Computed values

Crystal  Case  Method  Remark  Principal ²⁰⁹Bi hyperfine value (smallest in size) [MHz]  Principal ²⁰⁹Bi hyperfine value (middle in size) [MHz]  Principal ²⁰⁹Bi hyperfine value (largest in size) [MHz]
A-type La₂O₃  Bi-on-La substitution, charge +1, spin 1/2, about C3v symmetry, nucleus: Bi with 4 O at 2.13 to 2.14 Å, part of the defect, 2.13 Å from the atom with the most spin  hybrid DFT (HSE06)  this charge is never the stable one; the isotropic part lacks core polarization  16533  16533  17016